| formula | symmetry | case | experimental value | theory | remark | result |
|---|---|---|---|---|---|---|
| UMoC2(0 0 1) | Pnma, orthorhombic | 11.0-Å-thick slab | - | r²SCAN+D3(BJ)-ATM | - | electronic density of states near the Fermi level (within about 0.2 eV) 1.031 states/eV per atom |
| CsHgBrI2(0 1 0) | P21/m, monoclinic | 10.1-Å-thick slab | - | HSE06 hybrid DFT | - | specific surface energy 0.05 J/m2 |
| zirconium tetrachloride | P2/c, monoclinic | - | - | HSEsol | - | calculated electronic band gap 4.78 eV |
| PtPd2Au(11-20) | R-3m, rhombohedral | 11.1-Å-thick slab | - | r²SCAN+SOC | doubtful: it includes the strain energy of another functional's geometry | specific surface energy 1.71 J/m2 |
| SiSbSe3 | - | point defect V_Sb[0] in a sheet, supercell size: 30 atoms | - | HSE06 hybrid DFT | - | work function φ 6.22 eV |
| Tl3In2I5 | C2/m, monoclinic | point defect V_I[0] (next to 1 In and 5 Tl), 30-atom simulation cell, with respect to the elemental phases | - | optB88-vdW | doubtful: it includes the strain energy of another functional's geometry | ΔEf 3.14 eV |
| SiGe | R3m, rhombohedral | point defect Ge_Si[0] (site 5 of 8), Si-rich limit, 48-atom supercell | - | DFT (PBEsol) | - | ΔEf -0.05 eV |
| MgSc2Pd4Sn | R-3m | (11-20) surface, 6.8 Å film | - | DFT (PBEsol) | - | work function φ 4.13 eV |
| Y5RhPd4 | P4/mmm, tetragonal | - | - | HSE06 hybrid DFT | - | electronic density of states near the Fermi level (within about 0.2 eV) 0.475 states/eV per atom |
| TlInZrBr6 | R3, rhombohedral | - | - | optB88-vdW | - | calculated electronic band gap 2.34 eV |
| CdZn6O7 | Imm2, orthorhombic | point defect Cu_Zn (site 3 of 3), 1 of 12 replaced | - | optPBE-vdW | doubtful: it includes the strain energy of another functional's geometry | substitution energy E_sub 2.44 eV |
| CaPb2O2Cl2 | C2/m, monoclinic | - | - | rVV10 | - | me* 0.49 m0 |
| Sc7Ge2Te2 | Imm2, orthorhombic | point defect Te_Ge[0], 33-atom simulation cell, with respect to the elemental phases | - | DFT (PBEsol) | - | ΔEf -0.04 eV |
| KRhS2 | C2/m, monoclinic | - | - | PET-OMat-S (machine-learned potential) | - | bulk modulus B0 66 GPa |
| B4PAsSb2 | I-42m, tetragonal | - | - | DFT (PBEsol) | - | calculated largest eigenvalue gap in the neighborhood of the Fermi level 0.638 eV; calculated HOMO-LUMO energy gap ΔEHL 0.638 eV |
| LaIrZn(11-20) | P-6m2, hexagonal | 6.5-Å-thick slab | - | r²SCAN+D3(BJ)-ATM+SOC | - | electronic density of states near the Fermi level (within about 0.2 eV) 0.482 states/eV per atom |
| CaPb2Br6 | - | two-dimensional structure | - | HSE06 hybrid DFT | - | E_vac − E_CBM 3.64 eV |
| tin dioxide | C2/m, monoclinic | - | SnO2 (P42/mnm): band gap 3.6 eV (bulk) | DFT (PBEsol) | - | calculated electronic band gap 1.34 eV |
| TiNbMoZn | P4mm, tetragonal | - | - | DFT-LDA | doubtful: it includes the strain energy of another functional's geometry | formation energy per atom -0.15 eV/atom |
| tungsten monoboride | C2/c, monoclinic | point defect F_B, 1 of 14 replaced | - | r2SCAN meta-GGA | - | substitution energy E_sub 1.70 eV |
| Hf4GaSnN2 | P-6m2 | (11-20) surface, 4.8 Å film | - | r²SCAN+SOC | doubtful: it includes the strain energy of another functional's geometry | specific surface energy 1.74 J/m2 |
| defect chalcopyrite ZnGa2Se4 | I-4 | Cu substituting for Zn, 1 in 5 | undoped ZnGa2Se4 (defect chalcopyrite, I-4): band gap 2.2 eV (298 K, approximate) | HSE06 hybrid DFT | - | calculated largest eigenvalue gap in the neighborhood of the Fermi level 2.274 eV; calculated HOMO-LUMO energy gap ΔEHL 0.000 eV |
| Ta2Nb2AsP7 | P1, triclinic | - | - | TM | doubtful: it includes the strain energy of another functional's geometry | energy of mixing ΔE_mix (reference states: TaNbAs4 and TaNbP4, both in space group Cm) 7.479 meV per atom |
| ScNiF5 | C2/c, monoclinic | - | - | r²SCAN+rVV10 | not the ground state | maximum atom-resolved spin moment 1.763 μB |
| Y3Ir2NiAl3 | P-62m, hexagonal | - | - | DFT (PBEsol) | - | formation energy per atom -0.79 eV/atom |
| Mg8In | I4/mmm, tetragonal | point defect B_i[0], Mg-rich limit, 27-atom supercell | - | r²SCAN+SOC | doubtful: it includes the strain energy of another functional's geometry | ΔEf 1.00 eV |
| Zr4PtGa | I422 | (100) surface, 10.0 Å film | - | HSE06 hybrid DFT | - | electronic density of states near the Fermi level (within about 0.2 eV) 0.893 states/eV per atom |
| HfTi2SiO8 | Cmm2 | neutral O vacancy (next to 1 Hf and 2 Ti), 48-atom cell, from the pure elements | - | DFT (PBEsol) | - | ΔEf 5.72 eV |
| Zr6CoSn2 | P-62m, hexagonal | point defect V_Zr[0] (13-fold site), supercell size: 27 atoms | - | PBEsol+DMFT | - | max. long-lived d moment (PM state) 0.105 μB; largest instantaneous d-shell magnetic moment 1.450 μB |
| Ti10Ga6N | P-31m, trigonal | point defect Nb_Ti (site 1 of 3), 1 of 20 replaced | - | HSE06 hybrid DFT | - | electronic density of states near the Fermi level (within about 0.4 eV) 0.601 states/eV per atom |
| YScPt2(1 1 0) | Fm-3m, cubic | 9.5-Å-thick slab | - | HSEsol | - | electronic density of states near the Fermi level (within about 0.2 eV) 0.470 states/eV per atom |
| Cs2SrMnBr6(10-10) | P-3m1, trigonal | 20.0-Å-thick slab | - | HISS | doubtful: it includes the strain energy of another functional's geometry | specific surface energy 0.06 J/m2 |